Computed values

compound & system & functional & remark & result \\
\hline
thermal Ir ALD (Ir(C2H4)2(acac) + B2H6) on Ir(111) & doses: 10 Pa for 2 s then 100 Pa for 10 s, with 5 s purges, acac: acetylacetonate & a mean-field microkinetic model on rev-vdW-DF2 (worse than guessing on published processes) & this model missed its lab check; the model has no sink for the precursor's carbon, so any that stays limits growth; saturation is unsure, as dense layers rebuild the surface; no growth of Ir, with solid B favoured; that may be false, as this functional puts deposition too far uphill & net per-cycle Ir growth at 200 °C 0.00 atoms/nm²; net per-cycle Ir growth at 300 °C 0.064 atoms/nm² \\
three-step thermal ALD of IrSi (Ir(CH2CHCH2)(CO)3/SiCl4/H2) on the Si termination of IrSi(011) (axis convention b < a < c) & doses: 10 Pa for 2 s then 100 Pa for 10 s then 100 Pa for 10 s, with 5 s purges & a mean-field microkinetic model on rev-vdW-DF2 (worse than guessing on published processes) & this model missed its lab check; growth from the precursor alone may be false; the model has no sink for the precursor's carbon, so any that stays limits growth; unlimited, CVD-like growth from an endless supply of gas, off the film's composition, with solid C favoured & net per-cycle Ir growth at 300 °C 9.6 atoms/nm²; net per-cycle Si growth at 300 °C 0.30 atoms/nm²; net per-cycle Ir growth at 400 °C 600 atoms/nm²; net per-cycle Si growth at 400 °C 0.82 atoms/nm² \\